* V9Zn2Si16 (space group P1), far pair: BEEF-vdW (remark: doubtful: it includes the strain energy of another functional's geometry) pair association energy (negative favors association) 0.172 eV
* Rb5RaK4Cu2Sb4 (space group Cm), well-separated dopants: PBEsol (remark: doubtful) pair association energy (negative favors association) 0.386 eV
* Hf7Nb12Mo2W7C21 (space group R3), far pair: PET-OMAD-S (machine-learned potential) (remark: doubtful: the cells may differ in a second way, such as a distortion that only some of them made, so their differences needn't come from the stated change) pair association energy (negative favors association) 0.975 eV
* Cu4Zn2Sn2CSe7 (space group Cm), far pair: r2SCAN+D3(BJ) (remark: doubtful) pair association energy (negative favors association) -0.103 eV
* Sr7CaSb2As2 (space group C2), middle pair: MS-PBEl (remark: doubtful: it includes the strain energy of another functional's geometry) pair association energy (negative favors association) -0.013 eV
* aluminum rhodium oxide (Al11RhO18) (space group Cm), dopants close together: r2SCAN+rVV10 pair association energy (negative favors association) 0.107 eV
* Pd18Tl2In25 (space group Cm), middle pair: HSE06 (remark: doubtful: it includes the strain energy of another functional's geometry) pair association energy (negative favors association) 0.110 eV
* AlSn5Ge8Te14 (space group Cm), far pair: HSE06 (remark: doubtful: it includes the strain energy of another functional's geometry) pair association energy (negative favors association) -0.025 eV
* Mg3Nb2O7F (space group P1), dopants close together: HSE06 (remark: doubtful: it includes the strain energy of another functional's geometry) pair association energy (negative favors association) 0.086 eV
* YSc6Se7S (space group P-4m2), middle dopant–dopant configuration: LDA (remark: doubtful: it includes the strain energy of another functional's geometry) pair association energy (negative favors association) 0.244 eV
* calcium lead antimonide (Ca10PbSb5) (space group C2/m), dopants close together: r2SCAN pair association energy (negative favors association) -0.102 eV
* Mg7Sc7P2Se12 (space group P1), middle dopant–dopant configuration: HSE06 (remark: doubtful: it includes the strain energy of another functional's geometry) pair association energy (negative favors association) 0.019 eV
* intermetallic Ti4Ag2Al9Fe (space group Cm), well-separated dopants: MACE-MPA-0 (machine-learned potential) pair association energy (negative favors association) 0.239 eV
* magnesium aluminum cadmium telluride (Mg3Al2Cd16Te21) (space group Cm), well-separated dopants: HSE06 (remark: doubtful: it includes the strain energy of another functional's geometry) pair association energy (negative favors association) 0.099 eV
* Ba4BO7 (space group P1), well-separated dopants: mBEEF (remark: doubtful: it includes the strain energy of another functional's geometry) pair association energy (negative favors association) -0.763 eV
* Mg2Hg3Zn2SbTe6 (space group P1), close pair: r2SCAN+D4 (remark: doubtful: it includes the strain energy of another functional's geometry) pair association energy (negative favors association) -0.313 eV